DFT results

1. RuCo3Ni2 in P3m1, (11-20) surface, 5.1 Å film: DFT-PBEsol magnetic moment 1.13 μ_B/atom
2. NbTiO4 (niobium titanium oxide) in I-4m2, #119: DFT-r2SCAN magnetic moment 0.12 μ_B/atom